{"formula": "VCoSi", "sg": "F-43m", "case": "+3% uniaxial strain along [001], other dimensions held", "xc": "AM05", "lowest zone-centre optic mode frequency (negative when imaginary) [cm-1]": 288.9}
{"formula": "GaAs", "case": "under uniaxial strain of +3% in the [110] direction", "xc": "SevenNet-0 (machine-learned potential)", "lowest zone-centre optic mode frequency (negative when imaginary) [cm-1]": 211.4}
{"formula": "trigonal Te", "case": "-0.8% (0001) biaxial strain", "xc": "r2SCAN+D3(BJ)", "lowest zone-centre optic mode frequency (negative when imaginary) [cm-1]": 89.13}
{"formula": "GaN", "case": "-2% (0001) biaxial strain", "xc": "DFT-r2SCAN", "lowest zone-centre optic mode frequency (negative when imaginary) [cm-1]": 139.7, "mean clamped-ion dielectric constant": 5.329, "orientationally averaged refractive index in the long-wavelength limit": 2.308, "lab value": "unstrained GaN (P63mc): electronic permittivity = 5.3; unstrained GaN (wurtzite, P63mc): refractive index = 2.3 (300 K)"}
{"formula": "rutile-type IrO2", "xc": "PET-OMAD-S (machine-learned potential)", "lowest zone-centre optic mode frequency (negative when imaginary) [cm-1]": 165.7}
{"formula": "ordered AlP0.25As0.75", "sg": "Amm2", "xc": "PET-OMat-S (machine-learned potential)", "lowest zone-centre optic mode frequency (negative when imaginary) [cm-1]": 71.22}
{"formula": "ordered CoGa0.5Al0.5", "sg": "P4/mmm", "xc": "PET-MAD-S 1.6 (machine-learned potential)", "lowest zone-centre optic mode frequency (negative when imaginary) [cm-1]": 196.8}
{"formula": "GaLi3", "sg": "Fm-3m", "xc": "PBE+D3", "lowest zone-centre optic mode frequency (negative when imaginary) [cm-1]": 210.2}